{"compound": "rhombohedral ScAlO3", "space_group": "R3c", "system": "at 5 GPa", "method": "DFT (LDA)", "calculated smallest direct gap [eV]": 4.875}